crystal, symmetry, case, theory, remark, result
the gas-phase reaction GeMe4 + HF → GeMe3F + CH4, -, -, PBE0-D3(BJ), -, modulus of the imaginary harmonic frequency of the transition structure 855 cm-1; breaking F-H bond length in the transition state 1.271 Å; breaking Ge-C bond length in the transition state 2.336 Å; TS C-H bond distance (bond being made) 1.276 Å; TS Ge-F bond distance (bond being made) 2.199 Å
ZnSe, F-43m, "(111) lamella of four hexagonal-stacked layers, for the pair of bounding faces", HSE06 on r2SCAN geometries, -, "−eΔφ across the fault, going toward the cation face (φ = electrostatic potential) 0.034 eV"
amorphous phase of In-Ga-Zn-O with 1:2:1 cation stoichiometry, -, "O atom (bonded to 2 In and 2 Ga; 3.75 Å from the defect) at an O vacancy (charge +2; the missing O was bonded to 1 In, 1 Ga and 1 Zn; nearest metals Zn at 2.1 Å, Ga at 2.7 Å, In at 2.9 Å, Zn at 3.4 Å and Ga at 3.5 Å)", HSE06 on r2SCAN geometries, such values missed their lab check; a learned potential made the glass; includes a lasting rearrangement of the glass, ¹⁷O QCC (C_Q) 3.59 MHz
clean amorphous HfO2 surface, -, "reaction Hf(CF3COO)* + CF3COOH(g) → Hf(CF3COO)2* + H* (on O) at a top Hf atom (originally bonded to 5 O), 1.19 nm² supercell", ωB97M-V//r2SCAN+rVV10, not checked against measurements; a state may be metastable; one patch of a glass that a learned potential made, reaction energy of the ligand uptake step -2.49 eV
Al + V system (two neutral atoms in free space), -, "lowest electronic state found, unrestricted calculation", scalar-relativistic CCSD(T), unlike r2SCAN's, number of excess majority-spin electrons at a distance of 0.8 Å 2; number of excess majority-spin electrons at a distance of 1 Å 4
otherwise H-passivated 4H-SiC(0001) surface with bilayer-high steps, -, "reaction NH2* → NH* + H* (decomposition of an adsorbed fragment; the group's H moves to a surface C atom that is two bonds from its site) at two neighbouring atoms of a step's edge (C-NH2 and bare C), 2.62 nm² supercell", HSE06-D3(BJ)//r2SCAN+rVV10 with a ωB97M-V cluster correction, not checked against measurements; the reference surface relaxed to a lower form, E_rxn -0.35 eV
Re, P63/mmc, "Ta diffusion by exchange with a vacancy, on the Re sublattice, in a pair with one Re vacancy", r2SCAN, not checked against measurements, "migration energy in the (001) plane 1.69 eV; upper bound on the 3D migration barrier 1.77 eV; maximum saddle-point energy of the dopant-moving jumps, with the lowest dopant–vacancy pair as zero 0.44 eV; vacancy–solute binding energy, positive for attraction 0.29 eV"
a-SiO2 with a surface OH coverage of 4.1 per nm², -, "tricarbonyl(cycloheptatriene)molybdenum adsorbed on a full inhibitor layer of (dimethylamino)trimethylsilane (bound by SiMe3(NMe2) + H* → SiC3H9* + C2H7N; 2.8 per nm²), surface cell area 1.45 nm²", transition-state theory on ωB97M-V//r2SCAN+rVV10, not checked against measurements; one patch of a glass that a learned potential made; the slab has a lower form; with estimated vibrations, "lg(k_des/s⁻¹), molecular desorption, T = 150 °C 11.0; lg(k_des/s⁻¹), molecular desorption, T = 250 °C 12.3"